Calculated properties

atomic H adsorbed on Pt(111), with a quarter layer of O in fcc hollows (2×2), coverage 0.94 per nm²
functional: RPBE
min. d(H–Pt), adsorbate H to surface Pt: 1.56 Å